Calculated properties

r2SCAN predicts that the (01-13) surface plane of HfTiW2C4 (P-3m1) has a work function of 3.71 eV.